[harmonic transition-state theory on rev-vdW-DF2] dissociation of adsorbed CH3C(CH2)C(C)CH2 into adsorbed CH2C(C)C(CH2)CH2 and H on Ru(10-15) (remark: this method missed its lab check on barriers): lg(k_fwd/s⁻¹) at 200 °C = 6.2, lg(k_fwd/s⁻¹) at 300 °C = 7.3, lg(k_fwd/s⁻¹) at 400 °C = 8.1, log10 of the reverse rate coefficient in s⁻¹ per surface site at 300 °C, for unit coverages of the reacting species = 6.1